First-principles data

formula	symmetry	theory	result
Y6Ge2AsS3	No. 12	r2SCAN meta-GGA	electrons per atom (filled shells, Y 4d) 2.0; electrons per atom (filled shells, Ge 4s) 1.3; band centre from the Fermi level (filled shells, Ge 4s) -8.22 eV; electrons per atom (filled shells, Ge 4p) 3.2; band centre from the Fermi level (filled shells, Ge 4p) -1.73 eV; electrons per atom (filled shells, As 4s) 1.5
K4(H2P2O7)2·H2O	No. 15	r2SCAN meta-GGA	electrons per atom (filled shells, K 3p) 6.0; band centre from the valence band top (filled shells, K 3p) -10.55 eV; electrons per atom (filled shells, H 1s) 0.4; band centre from the valence band top (filled shells, H 1s) -6.72 eV; electrons per atom (filled shells, P 3p) 1.1; band centre from the valence band top (filled shells, P 3p) -4.92 eV
Rb2CrAgH6 (rubidium chromium silver hydride)	No. 164	r2SCAN meta-GGA	electrons per atom (filled shells, H 1s) 1.4; band centre from the valence band top (filled shells, H 1s) -2.64 eV
Au2SbP2	C2/m	r2SCAN meta-GGA	electrons per atom (filled shells, Au 5d) 9.6; band centre from the Fermi level (filled shells, Au 5d) -4.40 eV; electrons per atom (filled shells, Sb 5s) 1.8; band centre from the Fermi level (filled shells, Sb 5s) -9.27 eV; electrons per atom (filled shells, Sb 5p) 3.0; band centre from the Fermi level (filled shells, Sb 5p) -3.93 eV
Ca2IrPtGe4 (calcium iridium platinum germanide)	No. 38	r2SCAN meta-GGA	electrons per atom (filled shells, Ir 5d) 8.2; band centre from the Fermi level (filled shells, Ir 5d) -3.07 eV; electrons per atom (filled shells, Pt 5d) 9.0; band centre from the Fermi level (filled shells, Pt 5d) -4.09 eV; electrons per atom (filled shells, Ge 4s) 1.6; band centre from the Fermi level (filled shells, Ge 4s) -8.68 eV
CdMo6S8	R-3	r2SCAN meta-GGA	electrons per atom (filled shells, Cd 4d) 10; band centre from the Fermi level (filled shells, Cd 4d) -9.26 eV; electrons per atom (filled shells, Mo 4d) 5.2; band centre from the Fermi level (filled shells, Mo 4d) -2.74 eV; electrons per atom (filled shells, S 3p) 4.5; band centre from the Fermi level (filled shells, S 3p) -3.96 eV
Dy3(SeO3)4F	No. 186	r2SCAN meta-GGA	electrons per atom (filled shells, Dy 5d) 1.1; band centre from the valence band top (filled shells, Dy 5d) -3.43 eV; electrons per atom (filled shells, Se 4p) 2.1; band centre from the valence band top (filled shells, Se 4p) -4.64 eV; electrons per atom (filled shells, O 2p) 4.9; band centre from the valence band top (filled shells, O 2p) -2.45 eV
Y2Pd3AuGe4	P-4m2	r2SCAN meta-GGA	electrons per atom (filled shells, Y 4d) 2.0; band centre from the Fermi level (filled shells, Y 4d) -2.47 eV; electrons per atom (filled shells, Pd 4d) 9.2; band centre from the Fermi level (filled shells, Pd 4d) -3.86 eV; electrons per atom (filled shells, Au 5d) 9.6; band centre from the Fermi level (filled shells, Au 5d) -5.38 eV
La2Pt3Ge	Fmmm	r2SCAN meta-GGA	electrons per atom (filled shells, La 5d) 2.0; band centre from the Fermi level (filled shells, La 5d) -2.83 eV; electrons per atom (filled shells, La 4f) 0.2; band centre from the Fermi level (filled shells, La 4f) -2.13 eV; electrons per atom (filled shells, Pt 5d) 9.0; band centre from the Fermi level (filled shells, Pt 5d) -3.31 eV
Ni-Ru-Ga-Al compound NiRuGaAl	No. 216	r2SCAN meta-GGA	electrons per atom (filled shells, Ni 3d) 8.9; band centre from the Fermi level (filled shells, Ni 3d) -2.54 eV; electrons per atom (filled shells, Ru 4d) 7.7; band centre from the Fermi level (filled shells, Ru 4d) -2.84 eV; electrons per atom (filled shells, Ga 4s) 1.0; band centre from the Fermi level (filled shells, Ga 4s) -8.31 eV
C6H4N2O7U	No. 19	r2SCAN+rVV10	electrons per atom (filled shells, O 2p) 4.6; band centre from the valence band top (filled shells, O 2p) -2.76 eV; electrons per atom (filled shells, N 2p) 3.5; band centre from the valence band top (filled shells, N 2p) -3.99 eV; electrons per atom (filled shells, H 1s) 0.5; band centre from the valence band top (filled shells, H 1s) -5.96 eV
Ta-V-Mo compound Ta3VMo8	No. 71	r2SCAN meta-GGA	electrons per atom (filled shells, Ta 5d) 3.9; band centre from the Fermi level (filled shells, Ta 5d) -2.44 eV; electrons per atom (filled shells, V 3d) 3.8; band centre from the Fermi level (filled shells, V 3d) -1.71 eV; electrons per atom (filled shells, Mo 4d) 5.2; band centre from the Fermi level (filled shells, Mo 4d) -2.46 eV
Rb2U2HfSe6 (rubidium uranium hafnium selenide)	No. 12	r2SCAN+rVV10	electrons per atom (filled shells, Se 4p) 4.7; band centre from the valence band top (filled shells, Se 4p) -3.40 eV
ZrNiRhAu	Pmmm	r2SCAN meta-GGA	electrons per atom (filled shells, Zr 4d) 3.0; band centre from the Fermi level (filled shells, Zr 4d) -3.86 eV; electrons per atom (filled shells, Ni 3d) 8.9; band centre from the Fermi level (filled shells, Ni 3d) -2.20 eV; electrons per atom (filled shells, Rh 4d) 8.4; band centre from the Fermi level (filled shells, Rh 4d) -3.32 eV
RhGe (rhodium germanide)	No. 14	r2SCAN meta-GGA	electrons per atom (filled shells, Rh 4d) 8.4; band centre from the Fermi level (filled shells, Rh 4d) -3.15 eV; electrons per atom (filled shells, Ge 4s) 1.4; band centre from the Fermi level (filled shells, Ge 4s) -9.51 eV; electrons per atom (filled shells, Ge 4p) 2.6; band centre from the Fermi level (filled shells, Ge 4p) -4.57 eV
Sr2NiIr3As4 (strontium nickel iridium arsenide)	No. 115	r2SCAN meta-GGA	electrons per atom (filled shells, Ni 3d) 9.0; band centre from the Fermi level (filled shells, Ni 3d) -1.76 eV; electrons per atom (filled shells, Ir 5d) 8.1; band centre from the Fermi level (filled shells, Ir 5d) -3.02 eV; electrons per atom (filled shells, As 4s) 1.7; band centre from the Fermi level (filled shells, As 4s) -12.03 eV
Sc6BiP2S3	No. 12	r2SCAN meta-GGA	electrons per atom (filled shells, P 3p) 4.1; band centre from the Fermi level (filled shells, P 3p) -3.56 eV; electrons per atom (filled shells, S 3p) 4.8; band centre from the Fermi level (filled shells, S 3p) -5.21 eV
Np-Co-In compound Np2Co2In	No. 127	r2SCAN meta-GGA	electrons per atom (filled shells, Np 6d) 2.8; band centre from the Fermi level (filled shells, Np 6d) -2.42 eV; electrons per atom (filled shells, Np 5f) 4.0; band centre from the Fermi level (filled shells, Np 5f) -0.99 eV; electrons per atom (filled shells, Co 3d) 7.7; band centre from the Fermi level (filled shells, Co 3d) -2.14 eV
Mg-Ag-Au compound MgAgAu2	No. 59	r2SCAN meta-GGA	electrons per atom (filled shells, Ag 4d) 9.9; band centre from the Fermi level (filled shells, Ag 4d) -4.97 eV; electrons per atom (filled shells, Au 5d) 9.8; band centre from the Fermi level (filled shells, Au 5d) -4.70 eV
Na3PaU2Se6 (sodium protactinium uranium selenide)	No. 12	r2SCAN+rVV10	electrons per atom (filled shells, Se 4p) 4.6; band centre from the Fermi level (filled shells, Se 4p) -3.87 eV
Ba-Ni-Ga compound BaNi2Ga3	No. 63	r2SCAN meta-GGA	electrons per atom (filled shells, Ba 5p) 5.9; band centre from the Fermi level (filled shells, Ba 5p) -13.63 eV; electrons per atom (filled shells, Ni 3d) 8.9; band centre from the Fermi level (filled shells, Ni 3d) -1.94 eV; electrons per atom (filled shells, Ga 4s) 1.2; band centre from the Fermi level (filled shells, Ga 4s) -6.72 eV
Mn-Rh-Ir compound Mn2Rh4Ir3	No. 12	r2SCAN meta-GGA	electrons per atom (filled shells, Mn 3d) 5.5; band centre from the Fermi level (filled shells, Mn 3d) -2.98 eV; electrons per atom (filled shells, Rh 4d) 8.2; band centre from the Fermi level (filled shells, Rh 4d) -3.08 eV; electrons per atom (filled shells, Ir 5d) 7.9; band centre from the Fermi level (filled shells, Ir 5d) -3.52 eV
La-Sc-Sn compound La5Sc4Sn4	No. 87	r2SCAN meta-GGA	electrons per atom (filled shells, La 5d) 2.1; band centre from the Fermi level (filled shells, La 5d) -1.43 eV; electrons per atom (filled shells, La 4f) 0.1; band centre from the Fermi level (filled shells, La 4f) -1.12 eV; electrons per atom (filled shells, Sc 3d) 1.7; band centre from the Fermi level (filled shells, Sc 3d) -1.03 eV
Tb3CoGaS7 (terbium cobalt gallium sulfide)	No. 173	r2SCAN meta-GGA	electrons per atom (filled shells, S 3p) 4.7; band centre from the valence band top (filled shells, S 3p) -2.61 eV
LaC2 (lanthanum dicarbide)	No. 15	r2SCAN meta-GGA	electrons per atom (filled shells, La 5d) 1.7; band centre from the Fermi level (filled shells, La 5d) -3.54 eV; electrons per atom (filled shells, La 4f) 0.2; band centre from the Fermi level (filled shells, La 4f) -2.66 eV; electrons per atom (filled shells, C 2p) 3.0; band centre from the Fermi level (filled shells, C 2p) -4.38 eV
Pb5Bi2Te2Se6	No. 164	r2SCAN+rVV10	electrons per atom (filled shells, Pb 6s) 1.9; band centre from the valence band top (filled shells, Pb 6s) -7.56 eV; electrons per atom (filled shells, Pb 6p) 1.6; electrons per atom (filled shells, Bi 6s) 2.0; band centre from the valence band top (filled shells, Bi 6s) -10.75 eV; electrons per atom (filled shells, Bi 6p) 2.5
SrPd9As2	I41/amd	r2SCAN meta-GGA	electrons per atom (filled shells, Pd 4d) 9.3; band centre from the Fermi level (filled shells, Pd 4d) -2.81 eV; electrons per atom (filled shells, As 4s) 1.7; band centre from the Fermi level (filled shells, As 4s) -11.88 eV; electrons per atom (filled shells, As 4p) 3.4; band centre from the Fermi level (filled shells, As 4p) -5.09 eV
Zr2CuAs3	P-4m2	r2SCAN meta-GGA	electrons per atom (filled shells, Zr 4d) 3.0; band centre from the Fermi level (filled shells, Zr 4d) -2.64 eV; electrons per atom (filled shells, Cu 3d) 9.7; band centre from the Fermi level (filled shells, Cu 3d) -3.07 eV; electrons per atom (filled shells, As 4s) 1.6; band centre from the Fermi level (filled shells, As 4s) -10.89 eV
La3AlGe (lanthanum aluminum germanide)	No. 69	r2SCAN meta-GGA	electrons per atom (filled shells, Ge 4s) 1.3; band centre from the Fermi level (filled shells, Ge 4s) -8.10 eV; electrons per atom (filled shells, Ge 4p) 2.8; band centre from the Fermi level (filled shells, Ge 4p) -1.95 eV
ordered Mg2.5Zn0.5Au2	No. 123	r2SCAN meta-GGA	electrons per atom (filled shells, Au 5d) 9.8; band centre from the Fermi level (filled shells, Au 5d) -5.11 eV; electrons per atom (filled shells, Zn 3d) 10; band centre from the Fermi level (filled shells, Zn 3d) -7.73 eV
TlThBr5 (thallium thorium bromide)	No. 71	r2SCAN+rVV10	electrons per atom (filled shells, Br 4p) 5.3; band centre from the valence band top (filled shells, Br 4p) -1.42 eV
Ba2CaCuSb2F14	No. 15	r2SCAN+U	electrons per atom (filled shells, Sb 5p) 1.1; band centre from the valence band top (filled shells, Sb 5p) -4.60 eV; electrons per atom (filled shells, F 2p) 5.7; band centre from the valence band top (filled shells, F 2p) -3.56 eV